DFT results

| formula | symmetry | functional | electron effective mass [m_e] |
|---|---|---|---|
| SnTa2O6 | C2/c | HSE06 with spin-orbit coupling where it matters, over all directions | 2.29 |